Task: estimate the HISS result for neutral antisite Se on the S sublattice (Se<sub>S</sub>) (site 2 of 5) in TaW<sub>3</sub>S<sub>5</sub>Se<sub>3</sub> in #1 (periodic cell with 24 atoms) (remark: doubtful: the average over energy may be far from the value at the Fermi level itself, and can even change the other way).
Answer: density of states within about 0.4 eV of the Fermi energy 0.105 states/eV per atom

Task: estimate the v2-sregTM result for a thin (111)-oriented layer of TiAl<sub>3</sub> (around 9 angstroms thick, outermost aluminum swapped out for iridium).
Answer: E<sub>vac</sub> − E<sub>F</sub> 4.5 eV

Task: estimate the HSE06 result for substitutional Ge on the As site (Ge<sub>As</sub>) (site 6 of 6) in Al<sub>7</sub>PAs<sub>6</sub> in #8 (substitution level 1/18).
Answer: calculated largest energy gap near the Fermi level 1.689 eV and calculated HOMO-LUMO gap 0.000 eV

Q: What does LDA give for a Ni<sub>3</sub>B(100) slab in #63 (film thickness 5.4 Å) (remark: doubtful: it includes the strain energy of another functional's geometry)?
A: The γ<sub>surf</sub> is 3.2 J/m².

Q: What does PBEsol give for substitutional Cs on the K site (Cs<sub>K</sub>) in KAs<sub>2</sub> in #12 (substitution level 1/12)?
A: The calculated largest energy gap near the Fermi level is 0.363 eV and the calculated HOMO-LUMO gap is 0.363 eV.

Q: What does PBEsol give for the (101) surface of Zr4NiBi2 in I4/mcm (4.6 Å film)?
A: The density of states within about 0.2 eV of the Fermi energy is 1.207 states/eV per atom.

Q: What does r2SCAN give for a neutral Y vacancy in Y2VIr3 in R-3m (24-atom cell, from the pure elements)?
A: The formation energy is 3.3 eV.

Q: What does EAM (force field) give for Ta3Mo in Immm?
A: The atomic volume is 17 Å^3/atom.